aqueous equilibrium [Sb(OH)4]⁻ + C4H6O6 ⇌ [Sb(C4H3O6)(OH)(H2O)]⁻ + 2 H2O, ligand, in any protonation state: L-tartrate by PBE0-D3(BJ)/SMD//B3LYP-D4 with 12 explicit outer waters (remark: not checked against measurements, and ωB97M-V/SMD's mean absolute error on binding constants is 1.8 log units) => logarithm of the equilibrium constant (log_10 K) at 25 °C 14.8